First-principles data

At the r2SCAN level, the (101) surface of YCu2O4 in I41/a (ending in O over YO) shows a work function Φ of 4.61 eV.